Computed values

Hf3ZrCo4Ni4Zn4 (space group No. 215) was studied in GGA-PBEsol, where its atomic volume equals 13.3 A^3/atom.
Within r²SCAN, substitutional iron on the copper site in BaNiCu2 (space group No. 166) (substitution level 1/16) is found to have an energy of substitution of 0.51 eV.
Within AM05, a (010)-oriented surface of P4N6O (space group No. 58) (thickness t = 6.9 Å) is found to have an ionization energy of 6.37 eV.
A (110)-oriented surface of LaLu2AlO6 (space group No. 31) (thickness t = 9.3 Å) was studied in GGA-PBEsol, where its CBM depth below vacuum equals 1.73 eV.
A (110)-oriented film of ZrPd2In (roughly 7 angstroms thick) was studied in GGA-PBEsol, where its average DOS within approximately ±0.2 eV of the Fermi level equals 0.757 states/eV per atom.
Within r²SCAN, a (100)-oriented surface of Rh3Ga (space group No. 59) (thickness t = 6.6 Å) is found to have a computed bandgap energy of 0.00 eV.
Mn12Si3Ge (space group No. 221) was studied in HSE (remark: doubtful: the run may have ended in a false, metastable or unconverged electronic or spin state), where its average DOS within approximately ±0.4 eV of the Fermi level equals 0.394 states/eV per atom, its near-E_F spin polarization equals -68.93 % and its maximum spin magnetic moment on a single atom equals 1.391 Bohr magnetons.
Within GGA-PBEsol, a (100)-oriented surface of ZrTiAs (space group No. 139) (thickness t = 5.6 Å) is found to have a work function φ of 3.75 eV.
Nb5Cr4Al (space group No. 123) was studied in r²SCAN, where its average DOS within approximately ±0.4 eV of the Fermi level equals 0.857 states/eV per atom.
A (11-20)-oriented surface of CoPt2Ni4 (space group No. 160) (thickness t = 3.9 Å) was studied in r2SCAN+rVV10 (remark: doubtful: it includes the strain energy of another functional's geometry), where its surface energy σ equals 2.47 J/m².
AgCuIn2S4 (space group I-42m) was studied in HSE, where its computed bandgap energy equals 1.12 eV.
The neutral hydrogen interstitial in bcc strontium (supercell size: 32 atoms, reference: pure elements) was studied in MACE-MPA-0 (machine-learned potential), where its defect formation energy equals -0.70 eV.